Y₃HfAs₄ [Cmmm, No. 65] | DFT-r2SCAN | mean Bader charge (Y) 1.78 e | mean Bader charge (Hf) 1.85 e | mean Bader charge (As) -1.80 e
RbZn₂P₃O₁₀ [C2/c, No. 15] | DFT-r2SCAN | electrons per atom (filled shells, Rb 4p) 6.0 | band centre from the valence band top (filled shells, Rb 4p) -8.07 eV | electrons per atom (filled shells, Zn 3d) 9.9 | band centre from the valence band top (filled shells, Zn 3d) -3.67 eV | electrons per atom (filled shells, P 3p) 1.1 | band centre from the valence band top (filled shells, P 3p) -5.41 eV
Ba₂BiTaS₆ [C2/m, No. 12] | r2SCAN+rVV10 | field gradient Vzz (Ba) -5.93 ×10²¹ V/m² | field gradient's asymmetry (Ba) 0.75 | quadrupole coupling size (Ba) 33.8 MHz | highest NQR line (Ba) 18.4 MHz | field gradient Vzz (Bi) -4.74 ×10²¹ V/m² | field gradient's asymmetry (Bi) 0.26
Y6IrS5 [C2/m] | DFT-r2SCAN (remark: metallic, and in good metals electrons carry most of the heat) | electronic thermal conductivity by Wiedemann Franz at 300 K 6.3 W/(m K) | bulk over shear modulus 1.58 | longitudinal sound speed 5.09 km/s | transverse sound speed 2.98 km/s | mean sound speed 3.30 km/s | Debye temperature 351 K | minimum lattice thermal conductivity 0.78 W/(m K)
RbPo [Pbam, No. 55] | r2SCAN+rVV10 | mean Bader basin volume (Rb) 28.4 Å³ | mean Bader basin volume (Po) 53.1 Å³
CsMgH₃ [R3̄m, No. 166] | DFT-r2SCAN | mean electron mass 0.41 electron masses
BaPdSi₃ [I4mm, No. 107] | DFT-r2SCAN | mean Bader basin volume (Ba) 23.4 Å³ | mean Bader basin volume (Pd) 21.4 Å³ | mean Bader basin volume (Si) 18.3 Å³
Pd₉Al₂Bi [P4/mmm, No. 123] | DFT-r2SCAN | energy of formation -0.5 eV per atom
YNi4B [P6/mmm] | DFT-r2SCAN | states at the Fermi level 0.38 per eV per atom
Cs₃ScSe₃ [C2/m, No. 12] | r2SCAN+rVV10 | electron density of states mass 2.4 m_e | effective density of conduction states at 300 K 9.6e+19 per cm³ | distance to the next conduction band 0.43 eV | hole mass 3.1 m_e | hole density of states mass 3.6 m_e | effective density of valence states at 300 K 1.7e+20 per cm³
Ba₃Pt₂Sn₃ [Cmcm, No. 63] | DFT-r2SCAN | volume 31 Å³ per atom
La₂Au₂As₃ [C2/m, No. 12] | DFT-r2SCAN | mean Bader charge (La) 1.65 e | mean Bader charge (Au) -0.46 e | mean Bader charge (As) -0.79 e
Sc₅ON₄ [Immm, No. 71] | DFT-r2SCAN | interband ε2 (3 eV) 1.9 | interband ε2 (5 eV) 5.0
MgPd6Sb [P4/mmm] | DFT-r2SCAN | energy of formation -0.5 eV per atom
vanthoffite (Na₆Mg(SO₄)₄) | DFT-r2SCAN | electron density of states mass 0.53 m_e | effective density of conduction states at 300 K 9.7e+18 per cm³ | distance to the next conduction band 1.63 eV | hole mass 16 m_e | hole density of states mass 14 m_e | effective density of valence states at 300 K 1.3e+21 per cm³
HfTiSi₄ [Amm2, No. 38] | DFT-r2SCAN | mean Bader charge (Hf) 1.44 e | mean Bader charge (Ti) 1.26 e | mean Bader charge (Si) -0.68 e